1. Mg-doped monoclinic ZrO2 (P21/c) with Mg on 3.12% of cation sites and charge-compensating vacancies on 1.56% of O sites, film constrained in plane to the (111) net of the polar phase, biaxially strained by +3%, own lowest-energy orientation, alloy modeled by one Zr31MgO63 SQS: r2SCAN+rVV10 Q_Bader(Mg), mean 1.77 e, Q_Bader(Zr), mean 2.68 e, Q_Bader(O), mean -1.34 e